1. MnTi4Te8 [C2/m, #12]: r²SCAN+rVV10 mean Bader basin volume (Mn) 12.9 Å³, mean Bader basin volume (Ti) 11.2 Å³, mean Bader basin volume (Te) 35.1 Å³
2. Cd2V2O7 [C2/m]: r²SCAN mean Bader basin volume (Cd) 15.2 Å³, mean Bader basin volume (V) 7.4 Å³, mean Bader basin volume (O) 15.6 Å³